DFT results

HSE06 run on vanadium digermanide (VGe2) (space group I4/mmm, No. 139), neutral vanadium vacancy defect, vanadium-rich, 27 atoms/cell (remark: doubtful: it includes the strain energy of another functional's geometry) finished: defect formation energy = 3.18 eV
r2SCAN+rVV10+SOC run on TiSi2-type RuAl2, substitutional sodium on the aluminum site, 1/32 substitution finished: substitutional energy = 3.98 eV